Computed values

Formula & Symmetry & System & Theory & Remark & Result & measured \\
\hline
orthorhombic MnMoAs2 & Pmn21 & 90° spin spiral & DFT (PBEsol) & - & magnetic moment per atom 0.00 μ_B/atom & - \\
monoclinic Nb3NiO8 & Cm & - & MACE-MPA-0 (machine-learned potential) & without LO-TO splitting & top zone-centre optical mode 905 cm^-1 & - \\
orthorhombic SrGd2NiO5 & Immm & keeping the BaGd2NiO5 lattice & BEEF-vdW & - & maximum atom-resolved spin moment 6.760 Bohr magnetons & - \\
tetragonal Ni5Co2Sn & I4/mmm & 5 GPa & HSE03 & - & density of states N(E) averaged over approximately E_F ± 0.2 eV 0.397 states/eV per atom; near-E_F spin polarization -38.12 %; maximum atom-resolved spin moment 2.237 Bohr magnetons & - \\
rhombohedral lutetium sulfide & R-3m & (0001) biaxial strain, ε_∥ = +2%, ε_⊥ = 0 & rev-vdW-DF2 & - & orientationally averaged effective hole mass (harmonic average) 0.799 mₑ; E_strain 7.107 meV per atom; avg. in-plane stress (+ = tension) 2.360 GPa & - \\
orthorhombic LaMn2Si2N & Cmmm & -1% uniaxial deformation along [100] & TM & - & calculated energy gap 0.00 eV & - \\
monoclinic ordered ZnSiP1.5Sb0.5 & C2 & - & PET-OMat-S (machine-learned potential) & - & mean atomic volume 21.3 Å^3/atom & - \\
monoclinic Y2Cr2C3 & C2/m & (001) biaxial strain, ε = +2% & DFT (PBEsol) & - & mean atomic volume 13.4 Å^3/atom & - \\
tetragonal RuPt3Al4 & P4/mmm & - & HSE12s & - & mean atomic volume 13.9 Å^3/atom & - \\
monoclinic ordered Ba0.5Sr0.5In2O4 & Pm & 12 GPa & DD-RSH-CAM & - & calculated smallest valence-to-conduction band gap at the same k-point 5.428 eV & - \\
triclinic C10H14O4Pd & P-1 & - & HSE06 hybrid DFT & - & calculated energy gap 3.74 eV & - \\
monoclinic ordered Hf0.5Ti0.5NbO4 & P2/m & - & HSE06 hybrid DFT & - & calculated energy gap 0.00 eV & - \\
LuNi2 Laves phase & Fd-3m & - & r2SCAN+rVV10 & - & density of states N(E) averaged over approximately E_F ± 0.2 eV 0.585 states/eV per atom & - \\
tetragonal Cd4BeS5 & I-4m2 & - & PET-MAD-S 1.6+D3(BJ) (machine-learned potential) & without LO-TO splitting & top zone-centre optical mode 531 cm^-1 & - \\
tetragonal PtPd5As & P4/mmm & - & HSE06 hybrid DFT & doubtful: it includes the strain energy of another functional's geometry & ΔH_f -0.33 eV/atom & - \\
rhombohedral C4Cl3CoO4Ge & R3 & - & rVV10 & - & electron band mass 2.38 mₑ & - \\
trigonal ordered ZrSnS2.5Se1.5 & P3m1 & - & rev-vdW-DF2 & - & mean atomic volume 23.8 Å^3/atom & - \\
CsCl-type rhodium aluminide & - & (001) biaxial strain, ε = +1.5% & AM05 & - & density of states N(E) averaged over approximately E_F ± 0.2 eV 0.353 states/eV per atom; mean carrier speed at the Fermi energy 4.829 10⁵ m/s; E_strain 6.682 meV per atom; avg. in-plane stress (+ = tension) 5.480 GPa & - \\
BaPbTi2O6 & Amm2 & - & MACE-MPA-0 (machine-learned potential) & - & mean atomic volume 13.3 Å^3/atom & - \\
4H-SiC & P63mc & +1.2% shear strain between [1-100] and [0001] & GLLB-SC & doubtful & electron band mass 0.36 mₑ & unstrained SiC (4H, P63mc): electron mass = 0.4 m_e (per valley with 3 valleys, used for Richardson constant on (0001)) \\
Fe2CoNi5 & Pmmm & +2.4% uniaxial strain along [001], other dimensions held & PET-OMat-S (machine-learned potential) & - & E_strain 4.758 meV per atom; uniaxial stress (tension positive) 5.748 GPa & - \\
rhombohedral K4NiP2 & R-3m & - & PET-OMat-S (machine-learned potential) & not the ground state; without LO-TO splitting & top zone-centre optical mode 431 cm^-1 & - \\
trigonal Fe2Mn & P-3m1 & - & MEAM (force field) & - & elastic tensor component C44 62.99 GPa; Voigt-Reuss-Hill Poisson ratio ν_VRH 0.277; longitudinal wave speed c_L in a polycrystal 5.685 km s⁻¹; transverse elastic wave velocity in the polycrystal 3.159 km s⁻¹; elastic Debye temperature θ_D 458.6 K & - \\
tetragonal CuAg4Zn4 & I4/mmm & keeping the AuAg4Zn4 lattice & HSE06 hybrid DFT & - & density of states N(E) averaged over approximately E_F ± 0.2 eV 0.261 states/eV per atom & - \\
tetragonal ScTaP2 & P4/mmm & - & r2SCAN meta-GGA & - & crystallographic density D_x 7.028 g/cm^3; ⟨d_NN⟩ 2.564 Å; length of lattice vector a 3.642 Å; unit cell dimension c 5.128 Å; Ta-site bond length averaged over the 6 nearest neighbours 2.571 Å & - \\
hexagonal Y2HfTaZn12 & P-6m2 & - & r2SCAN meta-GGA & - & density of states N(E) averaged over approximately E_F ± 0.4 eV 0.389 states/eV per atom & - \\
orthorhombic Al2SSe2 & Immm & - & TASK & - & calculated smallest valence-to-conduction band gap at the same k-point 2.344 eV & - \\
trigonal CaCu2Zn3O6 & P31m & - & MACE-MPA-0 (machine-learned potential) & - & Hill-averaged shear modulus G_H 18.58 GPa; VRH Young's modulus 52.80 GPa; elastic tensor component C11 144.8 GPa; elastic tensor component C12 103.4 GPa; elastic tensor component C13 89.34 GPa; elastic tensor component C33 149.6 GPa & - \\
tetragonal SrNiPb3 & I4mm & keeping the SrNiGe3 lattice & r2SCAN meta-GGA & - & density of states N(E) averaged over approximately E_F ± 0.2 eV 0.225 states/eV per atom & - \\
Ta3Mo5 & Imm2 & - & r2SCAN+rVV10 & - & mean atomic volume 16.3 Å^3/atom & - \\
UNiSn5 & P4/mmm & - & DFT (PBEsol) & - & mean atomic volume 22.2 Å^3/atom & - \\
CuAu-type copper indium sulfide & - & (001) biaxial strain, ε = -1.6% & r2SCAN meta-GGA & - & median optical transition energy 4.655 eV; E_strain 3.085 meV per atom; avg. in-plane stress (+ = tension) -1.360 GPa & - \\